Computed values

Crystal & Method & Remark & Mass density (ρ) [g/cm^3] & Young's modulus [GPa] & Mean cation coordination number & Average bond length [Å] & Formation energy [eV atom⁻¹] \\
\hline
a-(Al₂O₃)₀.₄₁₈(HfO₂)₀.₃₉₇(ZrO₂)₀.₁₈₄ & r2SCAN+rVV10 & a learned potential made the glass & 5.699 & 166 & 5.48 & 1.968 & -3.43 \\